When NaCl-type NaBr (at 1 GPa) is calculated with GW (G0W0 from PBE), the calculated band-gap energy is 6.7 eV. In experiments on NaBr (NaCl structure, Fm-3m) at ambient pressure, the band gap is 7.5 eV (approximate value).
We ran WC on LuPtSb in F-43m (on the lattice of LuNiSb) and found that its calculated band-gap energy is 0.7 eV.
When MgZnSSe in Pmm2 (+0.8% biaxial strain in the (010) plane) is calculated with DFT-PBE, the calculated band-gap energy is 2.0 eV.
When Al4As3P in P-43m is calculated with PBE0, the calculated band-gap energy is 2.7 eV.